{"compound": "Ti2WHfSi4", "space_group": "Pm", "method": "DFT-PBEsol", "enthalpy of formation [eV per atom]": -0.64}
{"compound": "C3Si5", "space_group": "P3m1", "method": "DFT-PBE", "enthalpy of formation [eV per atom]": 0.56}
{"compound": "V2CSi", "space_group": "R-3m", "method": "DFT-PBE", "enthalpy of formation [eV per atom]": -0.46}
{"compound": "Sn2SeCTe5", "space_group": "P3m1", "method": "r2SCAN+rVV10", "enthalpy of formation [eV per atom]": 0.41}
{"compound": "ScInSe3", "space_group": "P63/mmc", "method": "DFT-PBE", "enthalpy of formation [eV per atom]": -0.97}
{"compound": "NbHf3O8", "space_group": "P-4m2", "method": "DFT-PBE", "enthalpy of formation [eV per atom]": -3.14}
{"compound": "TiSiC2", "space_group": "P3m1", "method": "DFT-PBE", "remark": "doubtful: it includes the strain energy of another functional's geometry", "enthalpy of formation [eV per atom]": -0.14}
{"compound": "MoCr6Ba4O16", "space_group": "Fmm2", "method": "PBE+U", "enthalpy of formation [eV per atom]": -2.38}